First-principles data

tantalum tungsten nitride TaWN2 (Imm2), (100) surface plane, 8.7 Å film / optB88-vdW (remark: doubtful: it includes the strain energy of another functional's geometry) / surface energy 2.56 J/m^2